We ran PBEsol + defect scattering theory on Mo_Ru in elemental ruthenium (space group P6_3/mmc) and found that its residual resistivity in the dilute limit (averaged over directions) is 1.20 μΩ cm per at.%.

We ran CCSD(T)//ωB97X-D3(BJ) on the gas-phase dissociative ionization e⁻ + SiEt(OMe)2 → Si(OMe)2 + C2H5⁺ + 2 e⁻ (remark: not checked against measurements) and found that its thermochemical threshold energy at 0 K is 9.59 eV.

When Mg2Cu3Si (space group P63/mmc) (r2SCAN structure) is calculated with r2SCAN + Boltzmann transport with a constant mean free path (remark: this method missed its lab check; so anisotropic that a polycrystal's value can lie far from the mean), the apparent carrier density from the size of the mean Hall coefficient at 295 K is 4.50 ×10²² cm⁻³ and the Hall mobility at 295 K per nm of mean free path is 0.947 cm²/(V s).

We ran HSE on interstitial H near the interface of amorphous HfO2 on amorphous InGa3Zn2O8 (1.9 Å into the amorphous InGa3Zn2O8 from interface 2, bonded to 1 O at charge +1, bonded to 1 In at charge -1) (remark: one site in one model; shallow levels aren't counted; includes a wider rearrangement of the stack) and found that its stable charge across the gap of amorphous InGa3Zn2O8 is 1 e.

When H_i in a-In-Ga-Zn-O (In:Ga:Zn = 4:1:1) (site-averaged) is calculated with HSE (remark: a learned potential made the glass; not checked against measurements; leaves out levels buried in the valence band, so may be too shallow; some of its traps are shallow in r2SCAN, and may ionise in a larger cell), the filled Kohn-Sham defect level relative to the conduction band minimum (charge -1, as a hydroxyl beside two trapped electrons) is -0.66 eV.

We ran rev-vdW-DF2 on the reaction 3 Mo((CH3)3CN)2(N(CH3)2)2(g) + SiH3CH3(g) → Mo3Si(s) + 6 CH3C(CH2)CH3(g) + 6 CH3NCH2(g) + HCN(g) + 17/2 H2(g) + 5/2 N2(g) (remark: this method missed its lab check, putting depositions too far uphill) and found that its electronic reaction energy is 12.58 eV, its reaction free energy with each gas at 1 bar (200 °C) is -3.74 eV, its reaction free energy with each gas at 1 bar (300 °C) is -6.61 eV and its reaction free energy with each gas at 1 bar (400 °C) is -9.50 eV.

We ran scalar-relativistic LDA on an isolated neutral Cl–Ga atom pair (lowest electronic state found, relative to the separated-atom limit) (remark: not checked against measurements) and found that its interaction energy (0.5 Å apart) is 1021.8 eV, its interaction energy (0.6 Å apart) is 557.1 eV, its interaction energy (0.7 Å apart) is 312.4 eV, its interaction energy (0.8 Å apart) is 186.6 eV, its interaction energy (0.9 Å apart) is 117.2 eV and its interaction energy (1 Å apart) is 75.45 eV.

When the breaking of the Si–O bond by an aqueous F⁻ ion in a Si(NH2)3-OSiH3 cluster representing silicon oxynitride (3 additional explicit water molecules, 1 M etchant, associative mechanism) is calculated with LC-ωPBE-D3(BJ)/SMD//B3LYP-D4 (remark: this method missed its lab check), the Gibbs energy barrier at 25 °C (largest rise from the reactants or any minimum reached first) is 77.6 kJ/mol and the log10 of the Eyring rate per bond in s⁻¹ (25 °C, 1 mol/L of etchant) is -0.8.

We ran RPBE + transition-state theory with r2SCAN vibrations on RhSi (space group Pnma) (0.2 at.% excess Rh) (remark: the same calculation in r2SCAN missed its lab check on diffusion in compounds; a lower path may exist) and found that its Arrhenius activation energy at 300 °C of the net-transport (not tracer) diffusivity of whole formula units (along c) is 2.03 eV, its log10 of the net-transport (not tracer) diffusivity of whole formula units in cm²/s at 100 °C (along c) is -30.8, its log10 of the net-transport (not tracer) diffusivity of whole formula units in cm²/s at 300 °C (along c) is -21.2 and its log10 of the net-transport (not tracer) diffusivity of whole formula units in cm²/s at 400 °C (along c) is -18.6.

We ran PBEsol + Boltzmann transport with a constant mean free path on CuSiZr (space group Pnma) (DFT-r2SCAN optimised structure, b_0 < a_0 < c_0) (remark: the same calculation in r2SCAN missed its lab check) and found that its ordinary weak-field Hall coefficient at 295 K (negative if electron-like) (field along a) is 3.77 ×10⁻¹⁰ m³/C, its ordinary weak-field Hall coefficient at 295 K (negative if electron-like) (field along b) is 4.05 ×10⁻¹⁰ m³/C, its ordinary weak-field Hall coefficient at 295 K (negative if electron-like) (field along c) is 1.10 ×10⁻¹⁰ m³/C and its ordinary weak-field Hall coefficient at 295 K (negative if electron-like) (averaged over directions) is 2.97 ×10⁻¹⁰ m³/C.

We ran PBE0-D3(BJ) on the gas-phase reaction TiEt4 + H2S → TiEt3(SH) + C2H6 (remark: not checked against measurements; the barrier from the reactants' complex may be much higher) and found that its activation enthalpy at 298 K (one step, from separated reactants) is 14.0 kJ/mol and its activation entropy at 298 K and 1 bar (one step, from separated reactants) is -179 J/(mol K).

When the gas-phase dissociative electron attachment e⁻ + Rh(acac)(C4H6) → Rh(acac)⁻ + 1,3-C4H6 (acac: acetylacetonato, ligand: butadiene) is calculated with ωB97M-V//ωB97X-D3(BJ) (remark: not checked against measurements; a ground state's spin is unsure; spin-contaminated), the thermochemical threshold energy at 0 K is 2.33 eV.